{"compound": "bixbyite In2O3", "space_group": "Ia-3", "system": "C at the O position, charge +3, spin 1/2, about C1 symmetry, nucleus: In with 5 O at 2.09 to 2.18 Å, 4.19 Å from the atom with the most spin", "method": "PBEsol on HSE06 geometries", "remark": "this charge is never the stable one", "¹¹⁵In nuclear quadrupole coupling constant [MHz]": 310, "atomic spin population (Voronoi partitioning) [electrons]": 0.015}